First-principles data

Task: estimate the r2SCAN+D3(BJ) result for ZrTiVTe6 (space group Cm) (remark: not the ground state).
Answer: energy of formation -0.75 eV/atom

Task: estimate the PET-OMat-S (machine-learned potential) result for B2Al5As4Bi3 (space group R3m).
Answer: energy of formation 0.14 eV/atom